DFT results

compound & symmetry & case & theory & remark & result \\
\hline
ordered Ge$_{0.4}$Si$_{0.6}$C & Imm2 & nanosheet, thickness 1 layer & r²SCAN & doubtful & work function 4.67 eV \\
barium sulphate & Pnma & neutral sulfur vacancy (VS), calculated in a cell of 48 atoms & OFR2 & - & net magnetic moment of the simulation cell (spin only) 6 Bohr magnetons; largest atomic spin magnetic moment 1.340 Bohr magnetons \\